{"formula": "CuIn2SeS3", "sg": "P1", "xc": "DFT (r2SCAN)", "closest Cu–S contact distance [angstrom]": 2.27, "closest Cu–Se contact distance [angstrom]": 2.42, "closest In–S contact distance [angstrom]": 2.48}
{"formula": "Sn3IrS8", "sg": "C2/m", "xc": "r2SCAN+rVV10", "46 component of the elastic stiffness tensor in Voigt notation [GPa]": 6.8}
{"formula": "Ga5MnSc3", "sg": "Amm2", "xc": "DFT (r2SCAN)", "Sc 3d partial density of states at the Fermi level per eV per Sc atom": 0.86, "Mn 3d partial density of states at the Fermi level per eV per Mn atom": 1.14, "Ga 4s partial density of states at the Fermi level per eV per Ga atom": 0.029, "Ga 4p partial density of states at the Fermi level per eV per Ga atom": 0.18}
{"formula": "AlZn2Ti2", "sg": "Cmmm", "xc": "DFT (r2SCAN)", "incompressibility [GPa]": 116}
{"formula": "FeMn2CaSr3O10", "sg": "I4mm", "xc": "r2SCAN+U", "EFG tensor eigenvalue Vzz for Ca [×10²¹ V/m²]": 0.14, "quadrupole asymmetry parameter for calcium": 0.00, "magnitude of CQ(Ca) [MHz]": 0.134, "Ca NQR frequency ν_NQR (highest line) [MHz]": 0.029, "EFG tensor eigenvalue Vzz for Fe [×10²¹ V/m²]": -1.12, "quadrupole asymmetry parameter for iron": 0.00}
{"formula": "Y4Al2O", "sg": "I4/mmm", "xc": "DFT (r2SCAN)", "E_form [eV atom⁻¹]": -1.13}
{"formula": "MgSb", "sg": "Pbca", "xc": "r2SCAN+rVV10", "average Bader charge of Mg [e]": 1.56, "average Bader charge of Sb [e]": -1.56}
{"formula": "GaInLa2", "sg": "Fm-3m", "xc": "DFT (r2SCAN)", "La 5d partial density of states at the Fermi level per eV per La atom": 0.55, "La 4f partial density of states at the Fermi level per eV per La atom": 0.057, "In 5s partial density of states at the Fermi level per eV per In atom": 0.031, "In 5p partial density of states at the Fermi level per eV per In atom": 0.21, "Ga 4s partial density of states at the Fermi level per eV per Ga atom": 0.035, "Ga 4p partial density of states at the Fermi level per eV per Ga atom": 0.20}
{"formula": "NaLi2N2H3", "sg": "Pm", "xc": "DFT (r2SCAN)", "energy offset between the first and second valence bands [eV]": 0.97}
{"formula": "In4CuLa5", "sg": "P4/mmm", "xc": "DFT (r2SCAN)", "product of resistivity and electron mean free path along the least favourable axis [×10⁻¹⁶ Ω m²]": 29.3, "spin polarisation of the current [%]": -5}
{"formula": "Sc8C2N3", "sg": "C2/m", "xc": "DFT (r2SCAN)", "lightness in the CIE L*a*b* color space": 68, "CIELAB a*": -1, "b* value": 10, "colour coordinate C* (CIELAB)": 10}
{"formula": "AlZnHfSc", "sg": "P4mm", "xc": "DFT (r2SCAN)", "3p-projected electron count per Al site in the occupied bands": 2.5, "band center ε_3p − EF of occupied Al states [eV]": -2.92}
{"formula": "SnTiLa", "sg": "P4/nmm", "xc": "DFT (r2SCAN)", "magnitude of CQ(Ti) [MHz]": 5.93, "Ti NQR frequency ν_NQR (highest line) [MHz]": 1.26, "EFG tensor eigenvalue Vzz for Sn [×10²¹ V/m²]": 1.96, "quadrupole asymmetry parameter for tin": 0.00}
{"formula": "LaMg2InGe", "sg": "I4mm", "xc": "DFT (r2SCAN)", "slope of ln(magnetic moment) vs. ln(volume)": 2.48, "K [GPa]": 56.7}
{"formula": "Chevrel-phase Mo6HgS8", "xc": "DFT (r2SCAN)", "5d-projected electron count per Hg site in the occupied bands": 9.9, "band center ε_5d − EF of occupied Hg states [eV]": -7.48, "4d-projected electron count per Mo site in the occupied bands": 5.2, "band center ε_4d − EF of occupied Mo states [eV]": -2.78, "3p-projected electron count per S site in the occupied bands": 4.5, "band center ε_3p − EF of occupied S states [eV]": -4.03}
{"formula": "FeCrZr", "sg": "C2/m", "xc": "DFT (r2SCAN)", "site-averaged Fe spin moment (incl. induced contributions) [μ_B]": 1.65}
{"formula": "RuLaCa2O6", "sg": "Pc", "xc": "DFT (r2SCAN)", "⟨V_Bader⟩(Ca) [Å^3]": 11.5, "⟨V_Bader⟩(La) [Å^3]": 18.1, "⟨V_Bader⟩(Ru) [Å^3]": 9.7, "⟨V_Bader⟩(O) [Å^3]": 13.6}
{"formula": "Sr2InBiN", "sg": "P4/mmm", "xc": "r2SCAN+rVV10", "remark": "metallic, and in good metals electrons carry most of the heat", "B/G": 1.42, "longitudinal sound velocity [km/s]": 3.97, "transverse wave speed cT [km/s]": 2.39, "Debye-averaged speed of sound [km/s]": 2.64, "Debye temperature [K]": 266, "lower limit of lattice thermal conductivity [W/m-K]": 0.56}
{"formula": "IrCsO4", "sg": "I41/a", "xc": "DFT (r2SCAN)", "EFG tensor eigenvalue Vzz for Cs [×10²¹ V/m²]": -1.85, "quadrupole asymmetry parameter for cesium": 0.02, "magnitude of CQ(Cs) [MHz]": 0.153, "Cs NQR frequency ν_NQR (highest line) [MHz]": 0.033, "EFG tensor eigenvalue Vzz for O [×10²¹ V/m²]": 11.6, "quadrupole asymmetry parameter for oxygen": 0.02}
{"formula": "Ni2TeSe", "sg": "Cm", "xc": "DFT (r2SCAN)", "D(EF) [per eV per atom]": 0.61}
{"formula": "Mn2Y2B2C", "sg": "C2/m", "xc": "DFT (r2SCAN)", "magnetic moment at the Mn site [μ_B]": 1.62, "magnetic moment at the B site [μ_B]": -0.15, "magnetic moment at the C site [μ_B]": -0.17}
{"formula": "RbAg2AuS2", "sg": "C2/m", "xc": "r2SCAN+rVV10", "E_form [eV atom⁻¹]": -0.48}
{"formula": "C20H28N2O10", "sg": "P-1", "xc": "r2SCAN+rVV10", "effective hole mass along a direction 8° from the a axis [mₑ]": 6.4, "mh* (20° from b) [mₑ]": 23, "mh* (10° from c*) [mₑ]": 44}
{"formula": "ZrSc2Ca3As6", "sg": "C2/m", "xc": "DFT (r2SCAN)", "product of resistivity and electron mean free path along the least favourable axis [×10⁻¹⁶ Ω m²]": 43.5}